Computed values

PBEsol run on wurtzite GaAs, shear strain of +6.75% between the [11-20] and [1-100] directions finished: strain energy per atom = 13.68 meV atom⁻¹, τ = 2.808 GPa
PBEsol run on HfTaSi [Amm2], -3% uniaxial strain along [010] finished: density of states within about 0.2 eV of the Fermi energy = 0.683 states/eV per atom
MACE-MPA-0 (machine-learned potential) run on Cu4InBi [P-6m2], at 8 GPa finished: volume per atom = 15.7 Å3/atom
SevenNet-0+D3(BJ) (machine-learned potential) run on scandium gallium nitride (Sc5GaN6) [C2/m] (remark: without LO-TO splitting) finished: maximum zone-center phonon frequency (no LO-TO splitting) = 689 1/cm
PBEsol run on Mn2NCl [R-3m] (remark: not the ground state) finished: density of states within about 0.2 eV of the Fermi energy = 0.638 states/eV per atom, mean Fermi velocity ⟨vF⟩ = 2.580 10⁵ m/s, spin polarization near the Fermi level = -1.78 %, maximum site-projected spin moment = 2.603 Bohr magnetons
PBEsol run on Sr2HfZrO6 [I4/m] (remark: without LO-TO splitting) finished: maximum zone-center phonon frequency (no LO-TO splitting) = 813 1/cm
MACE-MPA-0 (machine-learned potential) run on hafnium vanadium oxide (HfVO4) [P-4m2], at 20 gigapascals finished: volume per atom = 9.6 Å3/atom
GFN1-xTB (tight binding) run on aluminum gallium phosphide (Al5GaP6) [P31m], +0.8% equibiaxial strain in (0001) finished: lowest q = 0 optical phonon frequency ν_opt (minus sign if imaginary) = 88.34 1/cm